| crystal | space group | functional | remark | result |
|---|---|---|---|---|
| triclinic PbMg7Cd8Te8Se8 | No. 1 | HSEsol | - | calculated fundamental gap including spin–orbit effects 1.87 eV; density ρ 4.98 g/cm³; formation energy ΔEcp relative to the most competing phases 79 meV per atom |
| Ba12Sr4PtTi15O48 | Cm | r²SCANh | - | calculated fundamental gap including spin–orbit effects 3.12 eV; density ρ 6.06 g/cm³; formation energy ΔEcp relative to the most competing phases 9 meV per atom |
| triclinic Ga24Al7BN32 | No. 1 | r²SCANh | - | calculated fundamental gap including spin–orbit effects 3.70 eV; density ρ 5.53 g/cm³; formation energy ΔEcp relative to the most competing phases 36 meV per atom |
| tetragonal CaCd7Be8O16 | No. 82 | r²SCANh | - | calculated fundamental gap including spin–orbit effects 2.95 eV; density ρ 5.83 g/cm³; formation energy ΔEcp relative to the most competing phases 126 meV per atom |
| orthorhombic Ga15Mo8SbO48 | No. 42 | r²SCANh | - | calculated fundamental gap including spin–orbit effects 0.74 eV; density ρ 6.05 g/cm³; formation energy ΔEcp relative to the most competing phases 64 meV per atom |
| orthorhombic Cs3La3HgCd2Se9 | No. 63 | DFT-HSE06 | - | calculated fundamental gap including spin–orbit effects 2.63 eV |
| monoclinic Ag24AsP7Se32 | No. 8 | r²SCANh | - | calculated fundamental gap including spin–orbit effects 1.34 eV; density ρ 5.71 g/cm³; formation energy ΔEcp relative to the most competing phases 0 meV per atom |
| monoclinic Al31Ge16BS16 | No. 3 | r²SCANh | - | calculated fundamental gap including spin–orbit effects 1.89 eV; density ρ 3.05 g/cm³; formation energy ΔEcp relative to the most competing phases 75 meV per atom |
| tetragonal Ba16Hf3ZrTi12O48 | No. 107 | DFT-HSE06 | - | calculated fundamental gap including spin–orbit effects 3.61 eV; density ρ 6.55 g/cm³; formation energy ΔEcp relative to the most competing phases 8 meV per atom |
| In3Al8BiSb12 | P1 | HSEsol | - | calculated fundamental gap including spin–orbit effects 0.63 eV; density ρ 5.00 g/cm³; formation energy ΔEcp relative to the most competing phases 49 meV per atom |
| monoclinic BiZn8Ta7O28 | No. 8 | r²SCANh | - | calculated fundamental gap including spin–orbit effects 2.87 eV; density ρ 6.86 g/cm³; formation energy ΔEcp relative to the most competing phases 128 meV per atom |
| trigonal MgCd7O8 | No. 156 | DFT-HSE06 | - | calculated fundamental gap including spin–orbit effects 1.44 eV |
| Mg16ZrSn15O48 | R3 | r²SCANh | - | calculated fundamental gap including spin–orbit effects 4.57 eV; density ρ 5.61 g/cm³; formation energy ΔEcp relative to the most competing phases 18 meV per atom |
| trigonal Ga32Al15O69(BO3) | No. 143 | DFT-HSE06 | - | calculated fundamental gap including spin–orbit effects 5.16 eV |
| triclinic Ag16Ga8B8OS31 | No. 1 | r²SCANh | - | calculated fundamental gap including spin–orbit effects 2.62 eV; density ρ 4.74 g/cm³; formation energy ΔEcp relative to the most competing phases 49 meV per atom |
| triclinic Sr15PbIn16O40 | No. 1 | r²SCANh | - | calculated fundamental gap including spin–orbit effects 2.33 eV; density ρ 5.94 g/cm³; formation energy ΔEcp relative to the most competing phases 56 meV per atom |
| Lu12BiSb3O28 | C2/m | r²SCANh | - | calculated fundamental gap including spin–orbit effects 3.38 eV; density ρ 9.28 g/cm³; formation energy ΔEcp relative to the most competing phases 3 meV per atom |
| monoclinic Ba16AgCu15O24 | No. 8 | r²SCANh | - | calculated fundamental gap including spin–orbit effects 3.03 eV; density ρ 5.10 g/cm³; formation energy ΔEcp relative to the most competing phases 36 meV per atom |
| Pm15SbSe8O48 | P1 | DFT-HSE06 | 4f levels left out | calculated fundamental gap including spin–orbit effects 3.96 eV |
| triclinic Hf8Si(CN2)15N2 | No. 1 | r²SCANh | - | calculated fundamental gap including spin–orbit effects 3.76 eV; density ρ 3.77 g/cm³; formation energy ΔEcp relative to the most competing phases 90 meV per atom |
| tetragonal Mg8Zn7GeSi16As32 | No. 82 | HSEsol | - | calculated fundamental gap including spin–orbit effects 0.39 eV; density ρ 4.17 g/cm³; formation energy ΔEcp relative to the most competing phases 38 meV per atom |
| tetragonal YAg16Ga8Al7Se32 | No. 82 | HSEsol | - | calculated fundamental gap including spin–orbit effects 1.76 eV; density ρ 5.41 g/cm³; formation energy ΔEcp relative to the most competing phases 20 meV per atom |
| monoclinic Sn8(CNTe)(SCN)7F8 | No. 8 | HSE06+D3 | - | calculated fundamental gap including spin–orbit effects 3.24 eV; density ρ 3.49 g/cm³; formation energy ΔEcp relative to the most competing phases 307 meV per atom |
| monoclinic Ag8Zn16B8O31Te | No. 8 | r²SCANh | - | calculated fundamental gap including spin–orbit effects 1.20 eV; density ρ 6.36 g/cm³; formation energy ΔEcp relative to the most competing phases 181 meV per atom |
| CuMg28AuAl2O32 | Cmmm | r²SCANh | - | calculated fundamental gap including spin–orbit effects 1.74 eV; density ρ 4.17 g/cm³; formation energy ΔEcp relative to the most competing phases 100 meV per atom |
| monoclinic BaSr7Nb16O32 | No. 8 | r²SCANh | - | calculated fundamental gap including spin–orbit effects 1.81 eV; density ρ 6.07 g/cm³; formation energy ΔEcp relative to the most competing phases 5 meV per atom |
| Mg8Hg7SiO16 | C2/m | B3LYP | - | calculated fundamental gap including spin–orbit effects 1.39 eV; density ρ 7.12 g/cm³; formation energy ΔEcp relative to the most competing phases 235 meV per atom |
| Lu7Y8InO16(O2)8 | Cm | DFT-HSE06 | - | calculated fundamental gap including spin–orbit effects 5.29 eV |
| orthorhombic Cu9Al27SbAs17Se18 | No. 25 | r²SCANh | - | calculated fundamental gap including spin–orbit effects 1.94 eV; density ρ 4.25 g/cm³; formation energy ΔEcp relative to the most competing phases 17 meV per atom |
| triclinic Sr8Hg7CdS16 | No. 2 | HSEsol | - | calculated fundamental gap including spin–orbit effects 2.96 eV; density ρ 5.38 g/cm³; formation energy ΔEcp relative to the most competing phases 71 meV per atom |
| trigonal Sc18Mo2SeO36 | No. 147 | r²SCANh | - | calculated fundamental gap including spin–orbit effects 3.62 eV; density ρ 4.34 g/cm³; formation energy ΔEcp relative to the most competing phases 11 meV per atom |
| Ag16Mg8InGa7F56 | C2/m | DFT-HSE06 | - | calculated fundamental gap including spin–orbit effects 3.67 eV |